DFT results

1. orthorhombic Ba1 Pb1 (Cmcm): r2SCAN density of states at the Fermi level 0.28 per eV per atom
2. Zr6B2CS3 (C2/m): r2SCAN density of states at the Fermi level 0.34 per eV per atom
3. KRh2As2 (I4/mmm): r2SCAN density of states at the Fermi level 0.29 per eV per atom
4. tetragonal Au2 Pt1 Zn1 (P4mm): r2SCAN density of states at the Fermi level 0.28 per eV per atom
5. orthorhombic As1 Hf2 Rh5 (Pbam): r2SCAN density of states at the Fermi level 0.067 per eV per atom
6. TaVRuGa (F-43m): r2SCAN density of states at the Fermi level 0.11 per eV per atom
7. orthorhombic Ag4 Si2 Y1 (Cmmm): r2SCAN density of states at the Fermi level 0.29 per eV per atom
8. tetragonal Mg1 S4 Y8 (I4/m): r2SCAN+rVV10 density of states at the Fermi level 0.61 per eV per atom
9. tetragonal Mg4 Pd15 Ta1 (P4/mmm): r2SCAN density of states at the Fermi level 0.73 per eV per atom
10. tetragonal Bi2 La1 Y2 (P4/mbm): r2SCAN+rVV10 density of states at the Fermi level 0.38 per eV per atom
11. cubic Bi1 Pt7 (Fm$\bar{3}$m): r2SCAN density of states at the Fermi level 1.20 per eV per atom
12. orthorhombic Ge3 Ti2 (Cmce): r2SCAN density of states at the Fermi level 0.43 per eV per atom
13. tetragonal Fe1 Ge1 La1 (P4/nmm): r2SCAN density of states at the Fermi level 0.66 per eV per atom
14. tetragonal Ba1 Tl2 Y1 (P4/mmm): r2SCAN density of states at the Fermi level 0.62 per eV per atom
15. Ti3Cu2Au2 (I4/mmm): r2SCAN density of states at the Fermi level 0.36 per eV per atom
16. orthorhombic Ca2 Ge3 Ni2 (Cmcm): r2SCAN density of states at the Fermi level 0.44 per eV per atom